{"formula": "alpha-Al2O3", "sg": "R-3c", "case": "C on Al's site next to Mg on Al's site, charge +3, spin 3/2, about C1 symmetry, nucleus: O with 3 Al at 1.87 to 2.01 Å, 2.75 Å from the atom with the most spin", "xc": "HSE06", "remark": "the ground state is unsure", "a_iso(¹⁷O) [MHz]": -18.3, "anisotropic part b of the ¹⁷O hyperfine interaction (A∥ = a_iso + 2b) [MHz]": -37.0, "quadrupolar coupling constant χ of oxygen-17 [MHz]": -11.0, "electric field gradient asymmetry parameter": 0.19, "Voronoi atomic spin population ρ [electrons]": 0.719, "N_s↑ − N_s↓ in the atom's PAW sphere [electrons]": 0.012}
{"formula": "monoclinic HfO2", "case": "fluorine-titanium pair (F_O–Ti_Hf), charge -1, spin 1, on the O site with 3 Hf at a mean 2.08 Å, about C1 symmetry, nucleus: O with 3 Hf at 2.10 to 2.19 Å and 1 Ti at 2.23 Å, 2.23 Å from the atom with the most spin", "xc": "DD-PBE0 on HSE06 geometries", "a_iso(¹⁷O) [MHz]": 1.75, "anisotropic part b of the ¹⁷O hyperfine interaction (A∥ = a_iso + 2b) [MHz]": -1.00, "Voronoi atomic spin population ρ [electrons]": 0.042}